{"formula": "amorphous-phase InGaZnO₄", "case": "hydroxyl's H at interstitial H (charge +1)", "xc": "HSE06 on r²SCAN geometries", "remark": "such values missed their lab check, which had only other elements; a learned potential made the glass; some sites aren't minima in HSE06; some sites include a lasting rearrangement of the glass", "⟨abs(C_Q)⟩ of ²H over 4 sites whose O is bonded to 2 In [MHz]": 0.253, "mean magnitude of the ²H quadrupolar coupling constant C_Q over the 7 sites whose O is bonded to 2 In and 1 Ga [MHz]": 0.262, "mean magnitude of the ²H quadrupolar coupling constant C_Q over the 9 sites whose O is bonded to 1 In and 1 Ga [MHz]": 0.194}